We ran a mean-field microkinetic model on rev-vdW-DF2 (worse than guessing on published processes) on thermal ALD of RuAl on Al-terminated RuAl(100) from Ru(chd)(CO)3, then Al(CH3)2Cl, then H2 (doses: 10 Pa for 2 s then 100 Pa for 10 s then 100 Pa for 10 s, with 5 s purges, chd: 1,3-cyclohexadiene) (remark: this model missed its lab check; growth from the precursor alone may be false; the model has no sink for the precursor's carbon, so any that stays limits growth; no growth of RuAl, with solid Al2O3 favoured; that may be false, as this functional puts deposition too far uphill) and found that its net Al growth per cycle (300 °C) is 0.00 atoms/nm² and its net Ru growth per cycle (300 °C) is 0.00 atoms/nm². We ran a mean-field microkinetic model on r2SCAN+rVV10//rev-vdW-DF2 (worse than guessing on published processes) on thermal ALD of IrAl on Al/Ir-terminated IrAl(110) from IrCp(CO)2, then AlH(CH3)2 (doses: 10 Pa for 2 s then 100 Pa for 10 s, with 5 s purges) (remark: this model missed its lab check; the model has no sink for the precursor's carbon, so any that stays limits growth; no growth of IrAl, with solid C favoured; that may be false, as this functional puts deposition too far uphill; not yet steady) and found that its net Al growth per cycle (200 °C) is 0.00 atoms/nm², its net Ir growth per cycle (200 °C) is 0.00 atoms/nm², its net Al growth per cycle (300 °C) is 0.012 atoms/nm² and its net Ir growth per cycle (300 °C) is 0.00 atoms/nm². When thermal ALD of TiAl on Al-terminated γ-TiAl(110) from Ti(CH3CH(CH3)O)4, then AlH3(N(CH3)3) (doses: 10 Pa for 2 s then 100 Pa for 10 s, with 5 s purges) is calculated with a mean-field microkinetic model on RPBE//rev-vdW-DF2 (worse than guessing on published processes) (remark: this model missed its lab check; the model has no sink for the precursor's carbon, so any that stays limits growth; saturation is unsure, as dense layers rebuild the surface; no growth of TiAl, with solid TiH2 favoured; that may be false, as this functional puts deposition too far uphill; not yet steady), the net Al growth per cycle (100 °C) is 0.0081 atoms/nm² and the net Ti growth per cycle (100 °C) is 0.00 atoms/nm². When thermal ALD of CuAl2 on Al-terminated θ-CuAl2(001) from Cu(P(CH3)3)Cp, then Al(CH3)3, then H2 (doses: 10 Pa for 2 s then 100 Pa for 10 s then 100 Pa for 10 s, with 5 s purges) is calculated with a mean-field microkinetic model on r2SCAN+rVV10//rev-vdW-DF2 (worse than guessing on published processes) (remark: this model missed its lab check; the precursor already loosens a ligand as it lands; the model has no sink for the precursor's carbon, so any that stays limits growth; saturation is unsure, as dense layers rebuild the surface; growth, off the film's composition, with solid C favoured; the co-reactant alone keeps depositing its own metal; not yet steady), the net Al growth per cycle (300 °C) is 0.39 atoms/nm² and the net Cu growth per cycle (300 °C) is 0.36 atoms/nm². We ran a mean-field microkinetic model on RPBE//rev-vdW-DF2 (worse than guessing on published processes) on thermal ABC-type ALD of NiAl (A = NiCl$_2$, B = Al(CH$_3$)$_2$Cl, C = H$_2$) on Al/Ni-terminated NiAl(110) (doses: 10 Pa for 2 s then 100 Pa for 10 s then 100 Pa for 10 s, with 5 s purges) (remark: this model missed its lab check; growth from the precursor alone may be false; self-limited growth; the amount may depend on the film's assumed reach) and found that its net Al growth per cycle (400 °C) is 12 atoms/nm² and its net Ni growth per cycle (400 °C) is 9.7 atoms/nm². We ran a mean-field microkinetic model on optB88-vdW//rev-vdW-DF2 (worse than guessing on published processes) on thermal ALD of RhAl on Al/Rh-terminated RhAl(110) from Rh(Me-amd)(CO)2, then Al(CH3CH(CH2)CH3)3 (doses: 10 Pa for 2 s then 100 Pa for 10 s, with 5 s purges, Me-amd: N,N'-dimethylacetamidinate) (remark: this model missed its lab check; growth from the precursor alone may be false; the precursor already loosens a ligand as it lands; the model has no sink for the precursor's carbon, so any that stays limits growth; unlimited, CVD-like growth from an endless supply of gas, off the film's composition, with solid C favoured) and found that its net Al growth per cycle (400 °C) is 3200 atoms/nm² and its net Rh growth per cycle (400 °C) is 16000 atoms/nm². We ran a mean-field microkinetic model on RPBE//rev-vdW-DF2 (worse than guessing on published processes) on thermal atomic layer deposition of Al$_3$Ta from sequential pulses of TaF$_5$, Al(N(CH$_3$)$_2$)3 and H$_2$ on the Al-terminated Al$_3$Ta(110) surface (doses: 10 Pa for 2 s then 100 Pa for 10 s then 100 Pa for 10 s, with 5 s purges) (remark: this model missed its lab check; saturation is unsure, as dense layers rebuild the surface; self-limited growth, off the film's composition; the amount may depend on the film's assumed reach) and found that its net Al growth per cycle (300 °C) is 1.4 atoms/nm² and its net Ta growth per cycle (300 °C) is 3.3 atoms/nm². We ran a mean-field microkinetic model on optB88-vdW//rev-vdW-DF2 (worse than guessing on published processes) on thermal ALD of Al3Ti on Al-terminated Al3Ti(110) from TiF4, then Al(CH3)3 (doses: 10 Pa for 2 s then 100 Pa for 10 s, with 5 s purges) (remark: this model missed its lab check; saturation is unsure, as dense layers rebuild the surface; no growth of Al3Ti, with solid TiC favoured; that may be false, as this functional puts deposition too far uphill; not yet steady) and found that its net Al growth per cycle (100 °C) is 0.00 atoms/nm² and its net Ti growth per cycle (100 °C) is 0.017 atoms/nm². When thermal ABC-type ALD of CoAl (A = Co(CH$_2$CHCH$_2$)(CO)$_3$, B = Al(CH$_3$)$_2$Cl, C = H$_2$) on Al/Co-terminated CoAl(110) (doses: 10 Pa for 2 s then 100 Pa for 10 s then 100 Pa for 10 s, with 5 s purges) is calculated with a mean-field microkinetic model on RPBE//rev-vdW-DF2 (worse than guessing on published processes) (remark: this model missed its lab check; growth from the precursor alone may be false; the model has no sink for the precursor's carbon, so any that stays limits growth; no growth of CoAl; that may be false, as this functional puts deposition too far uphill), the net Al growth per cycle (200 °C) is 0.00 atoms/nm², the net Co growth per cycle (200 °C) is 0.00 atoms/nm², the net Al growth per cycle (300 °C) is 0.00 atoms/nm² and the net Co growth per cycle (300 °C) is 0.00 atoms/nm². When thermal ABC-type ALD of Al$_3$Sc (A = ScBr$_3$, B = Al(CH$_3$)$_3$, C = H$_2$) on Al/Sc-terminated Al$_3$Sc(111) (doses: 10 Pa for 2 s then 100 Pa for 10 s then 100 Pa for 10 s, with 5 s purges) is calculated with a mean-field microkinetic model on optB88-vdW//rev-vdW-DF2 (worse than guessing on published processes) (remark: this model missed its lab check; saturation is unsure, as dense layers rebuild the surface; no growth of Al3Sc, with solid Al4C3 favoured; that may be false, as this functional puts deposition too far uphill; not yet steady), the net Al growth per cycle (100 °C) is 0.13 atoms/nm² and the net Sc growth per cycle (100 °C) is 0.00 atoms/nm².